Computed values

RPBE run on oxygen interstitial impurity at the Σ3 (112)[1-10] symmetric tilt grain boundary of CsCl-type NiAl, A = 0.80 nm² per solute (remark: not checked against measurements) finished: segregation energy from an interstitial site in bulk NiAl (negative if bound) (most stable site) = -0.97 eV